DFT results

## Sn₂S₂SeTe (No. 6)
rVV10 results
calculated E_g: 0.00 eV

## Cs₃NaMoWO₈ (No. 156)
GGA-PBEsol results
calculated E_g: 4.65 eV

## HfTaPt₁₀ (No. 12), -3% biaxial strain in the (001) plane, other dimensions held
GGA-PBEsol results
calculated E_g: 0.00 eV

## HfPdCuGa₂ (No. 119), on the lattice of HfPdCuSi2
HSE12s+SOC results
calculated E_g: 0.00 eV